Computed values

Q: What does PBEsol give for NiAlPSe (space group R3m)?
A: The formation energy is -0.3 eV/atom.

Q: What does r2SCAN give for PtCu3 (space group Pm-3m) (+3% uniaxial strain along [110], other dimensions held)?
A: The density of states within about 0.2 eV of the Fermi level is 0.435 states/eV per atom, the mean Fermi velocity is 6.038 10⁵ m/s, the energy relative to the unstrained cell is 9.310 meV/atom and the uniaxial stress, positive in tension is 7.591 GPa.

Task: estimate the r2SCAN result for CaIr2ScTa (space group No. 119).
Answer: volume 21 Å³/atom

Task: estimate the HSE03+SOC result for HfS6Ti2 (space group No. 162).
Answer: calculated band gap 0.8 eV

Task: estimate the LDA result for CoNi5 (space group No. 65).
Answer: magnetic moment 0.8 μB/atom

Task: estimate the PBEsol result for distrontium silicate (space group No. 139).
Answer: bulk modulus 139 GPa

Task: estimate the PBEsol+SOC result for BaSrAg2P2 (space group P-3m1).
Answer: elastic constant C44 34.62 GPa, Poisson's ratio (Hill average) 0.244, longitudinal speed of sound in a polycrystal 4.369 km/s, transverse speed of sound in a polycrystal 2.542 km/s and elastic Debye temperature 292.2 K

Task: estimate the PBEsol result for AuCuRhZn (space group No. 216).
Answer: bulk modulus 188 GPa